Simulation summary

With r2SCAN + defect scattering theory, we obtain for hexagonal VSi2 (#180) (remark: not checked against measurements; only the initial slope, as a whole at.% may add far less) a dilute-limit residual resistivity increase per at.% of excess V, off-stoichiometry accommodated by V antisites on the Si sublattice of 58.8 uOhm cm and a ρ0 per at.% excess Si (dilute limit, V vacancies) of 105 uOhm cm.